cubic BaTiO3 in Pm-3m, #221; DFT (LDA); a-axis length: 3.945 Å [measured: a = 4.031 Å (cubic)]
ZrGeTe in P4/nmm, #129, Br-for-Te substitution (Br_{Te}), 1/8 substitution; DFT-PBE; a-axis length: 3.865 Å; c-axis lattice parameter: 8.811 Å; average of the 9 shortest interatomic distances from the doping site: 3.278 Å; ΔV/V (per-atom volumes): -0.247 %